First-principles data

At the r²SCAN on a learned potential's paths level, Al migration by the interstitial mechanism in chalcopyrite GaAlAs2 in I-42d (charge: 3, path: the easiest) shows an activation barrier for hopping of 1.01 eV.
At the HSE level, Ti migration by the interstitial mechanism in GeO2 in P42/mnm (rutile, charge +4) (remark: In r2SCAN a form with the displaced host atom further from the guest, or the host further rearranged, lies up to 0.3 eV below the lowest compact form) shows an E_m along [0 0 1] of 0.91 eV.
According to r²SCAN, As migration by the interstitial mechanism in SiO2 in P3221 (α-quartz, charge +1, unpaired electrons: 2) (remark: The lowest form's or the saddle's largest moves, in the smaller cell and then in HSE06, add up to over 0.8 Å, so HSE06's value is less sure) has an E_m along [0 0 1] of 0.21 eV and an upper limit of the migration energy for three-dimensional diffusion of 1.33 eV.
At the r²SCAN level, Sb migration by the interstitial mechanism in SiC in P63mc (4H, charge +3) shows an E_m in the (0 0 1) plane of 3.79 eV and an upper limit of the migration energy for three-dimensional diffusion of 4.04 eV.
According to HSE, He migration by the interstitial mechanism in BN in F-43m (zinc-blende, charge 0) has an E_m (3D) of 2.40 eV.
According to r²SCAN, diffusion of interstitial silver in polar orthorhombic hafnium(IV) oxide (q = 0, unpaired electrons: 1) (remark: this method missed its lab check) has an E_m along [0 0 1] of 1.24 eV.
At the HSE level, beryllium-vacancy-assisted migration of beryllium-site nickel in wurtzite beryllium monoxide (q = -2, unpaired electrons: 2) shows an E_m in the (0 0 1) plane of 1.81 eV and a maximum E_saddle among steps that move the dopant of 0.48 eV.
According to HSE, diffusion of interstitial calcium in gallium mononitride (q = +2) (remark: r2SCAN's value in the smaller cell, where this and the later corrections are taken, differs from the larger cell's by 0.28 eV; this method missed its lab check) has an E_m in the (0 0 1) plane of 1.29 eV.
According to HSE, diffusion of interstitial manganese in zinc monoselenide (q = +2, unpaired electrons: 5) (remark: this method missed its lab check) has an E_m (3D) of 0.74 eV.
At the RPA+ on HSE06's orbitals level, diffusion of interstitial bromine in gallium monoarsenide (q = +1) (remark: not checked against measurements) shows an E_m (3D) of 1.13 eV.
According to r²SCAN, tin-vacancy-assisted migration of tin-site titanium in rutile tin(IV) oxide (q = -4) has an E_m along [0 0 1] of 3.20 eV, a maximum E_saddle among steps that move the dopant of 2.43 eV and an upper limit of the migration energy for three-dimensional diffusion of 3.64 eV.
At the r²SCAN level, Sn migration by the interstitial mechanism in AlAs in F-43m (zinc-blende, charge 0) shows an E_m (3D) of 0.82 eV.
According to HSE, In migration by the vacancy mechanism in C in Fd-3m (diamond-cubic, on C's site, paired with a vacancy of C, charge +1) (remark: At the highest saddle the closed shell isn't the lowest electronic state) has an E_m (3D) of 11.26 eV.
According to RPA+ on r²SCAN's orbitals, Ni migration by the interstitial mechanism in ZrO2 (monoclinic, charge 0) (remark: this method missed its lab check) has an E_m in the (1 0 0) plane of 1.86 eV.
According to HSE, diffusion of interstitial germanium in rutile titanium(IV) oxide (q = +4) (remark: The test that the top is a first-order saddle didn't settle) has an E_m along [0 0 1] of 0.25 eV.
According to RPA+ on r²SCAN's orbitals, diffusion of interstitial antimony in zinc monoxide (q = +3) (remark: In r2SCAN a form with the displaced host atom further from the guest, or the host further rearranged, lies up to 0.3 eV below the lowest compact form; this method missed its lab check) has an E_m in the (0 0 1) plane of 1.06 eV.
At the RPA+ on r²SCAN's orbitals level, diffusion of interstitial zinc in ordered ferroelectric Hf0.5Zr0.5O2 (q = 0) (remark: this method missed its lab check) shows an E_m along [1 0 0] of 1.67 eV.
According to RPA+ on r²SCAN's orbitals, silicon-vacancy-assisted migration of silicon-site carbon in elemental silicon (q = 0, unpaired electrons: 2) (remark: If the spin changes on the way, to 0 unpaired electrons, the barrier in r2SCAN could be as low as 2.46 eV; If the spin changes on the way, to 0 unpaired electrons, the barrier in HSE06 could be as low as 2.37 eV; r2SCAN's gap at that k-point is only 0.47 eV in one structure, and the RPA is unsure at small gaps; The program warned of lost_moment; this method missed its lab check) has an E_m (3D) of 2.47 eV.
At the r²SCAN level, oxygen-vacancy-assisted migration of oxygen-site nitrogen in corundum aluminum(III) oxide (q = +1) (remark: this method missed its lab check) shows an E_m (3D) of 2.65 eV.
According to RPA+ on HSE06's orbitals, Mn migration by the interstitial mechanism in SiGe (ordered zinc-blende, charge 0, unpaired electrons: 3) has an E_m (3D) of 0.58 eV.
According to r²SCAN on a learned potential's paths, diffusion of interstitial nitrogen in antiperovskite Fe3PdN (path: the easiest) has an activation barrier for hopping of 1.33 eV.
According to RPA+ on HSE06's orbitals, Sb migration by the interstitial mechanism in ZnTe (zinc-blende, charge -1) (remark: The final single points moved r2SCAN's barrier by +0.14 eV, so it depends on the k-points, or on which electronic state a run finds; this method missed its lab check) has an E_m (3D) of 0.49 eV.
At the RPA+ on r²SCAN's orbitals level, diffusion of interstitial iron in β-trisilicon tetranitride (q = 0, unpaired electrons: 2) (remark: this method missed its lab check) shows an E_m along [0 0 1] of 0.47 eV.
According to RPA+ on r²SCAN's orbitals, Zn migration by the interstitial mechanism in InGaAs2 (ordered zinc-blende, charge +2) has an E_m in the (0 0 1) plane of 0.71 eV.
According to r²SCAN+rVV10 on a learned potential's paths, selenium vacancy migration in 1T-vanadium(IV) selenide in P-3m1 (path: the easiest) has an activation barrier for hopping of 1.28 eV.
According to r²SCAN, S migration by the vacancy mechanism in MgO in Fm-3m (rock-salt, on O's site, paired with a vacancy of O, charge 0) has an E_m (3D) of 4.96 eV and a maximum E_saddle among steps that move the dopant of 4.96 eV.
At the r²SCAN level, Cu migration by the vacancy mechanism in CoSi2 in Fm-3m (fluorite-type, on Co's site, paired with a vacancy of Co) shows an E_m (3D) of 2.65 eV and a maximum E_saddle among steps that move the dopant of 2.65 eV.
At the r²SCAN level, diffusion of interstitial chromium in cadmium(II) telluride (q = +1, unpaired electrons: 5) (remark: The lowest form's or the saddle's largest moves, in the smaller cell and then in HSE06, add up to over 0.8 Å, so HSE06's value is less sure) shows an E_m (3D) of 0.25 eV.
At the r²SCAN level, yttrium-vacancy-assisted migration of yttrium-site lanthanum in rhombohedral yttrium oxide fluoride (q = -3) shows an E_m in the (0 0 1) plane of 3.46 eV, a maximum E_saddle among steps that move the dopant of 3.13 eV and an upper limit of the migration energy for three-dimensional diffusion of 4.11 eV.
At the r²SCAN level, rhodium-vacancy-assisted migration of rhodium-site chromium in elemental rhodium shows an E_m (3D) of 1.71 eV, a maximum E_saddle among steps that move the dopant of 1.22 eV, an activation energy for diffusion of 3.59 eV, a formation energy of a vacancy of 1.81 eV and an impurity-vacancy binding energy (positive for attraction) of -0.07 eV.
At the HSE06 on a learned potential's paths level, diffusion of interstitial copper in cubic tricopper nitride (ion charge: 1, path: the easiest) shows an activation barrier for hopping of 1.24 eV.
At the r²SCAN level, indium-vacancy-assisted migration of indium-site tin in bixbyite diindium trioxide (q = -2) (remark: this method missed its lab check) shows an E_m (3D) of 2.75 eV.